Calculated properties

Calculations on the reaction RuCp2 → Ru(C5H5)* + C5H5* (RuCp2 = bis(cyclopentadienyl)ruthenium) on HfO2 (amorphous, bare surface) (cell footprint 1.19 nm², gas pressure set to 10 Pa) with transition-state theory on HSE06-D3(BJ)//r2SCAN+rVV10 (remark: r2SCAN+rVV10 missed its lab check on sticking probabilities; an approximate top, which may be no true saddle; one patch of a glass that a learned potential made; the product can fall back, so it assumes a further step that takes 1 s) yield a log10(r_net / s⁻¹) per site at 150 °C, competing reactions neglected of -7.4, a log10(r_net / s⁻¹) per site at 250 °C, competing reactions neglected of -4.8, a log10(r_net / s⁻¹) per site at 350 °C, competing reactions neglected of -5.6 and a log10(r_net / s⁻¹) per site at 450 °C, competing reactions neglected of -6.6.